Calculated properties

A chemically disordered alloy of Ti2Ga0.25Sn0.75C (space group #194) was studied in r²SCAN, where its ΔE_mix equals -13.5 meV/atom, its regular-solution coefficient of the mixing energy equals -0.289 eV per shared site, its ρ equals 6.11 g/cm^3 and its V/V_Vegard − 1 equals -0.1 %.